Ba2CaO3 (P-3m1), neutral O vacancy, O-rich
functional: DFT (r2SCAN)
energy of formation: 6.03 eV